Rh(111) slab with a single F-for-Rh substitution at 4.3 Å depth; r2SCAN+rVV10 on rescaled rev-vdW-DF2 geometries (remark: the same calculation in rev-vdW-DF2 missed its lab check on pure metals; the slab may have a lower magnetic state); substitutional formation energy E_f (μ_F from gaseous HF minus 1/2 H₂, μ_Rh from bulk solid Rh): 3.78 eV
As in place of one Mo atom in the top plane of the Mo(100) surface; BEEF-vdW on rescaled rev-vdW-DF2 geometries (remark: the same calculation in rev-vdW-DF2 missed its lab check on pure metals; run without spin, though it may be magnetic; metastable, as the impurity lies lower away from the site); reaction energy of As-for-Mo substitution by AsH₃ gas, with 3/2 H₂(g) and solid Mo as by-products: -2.68 eV; segregation energy relative to the equivalent site 4.6 Å below the surface (negative if this site is favored): -2.76 eV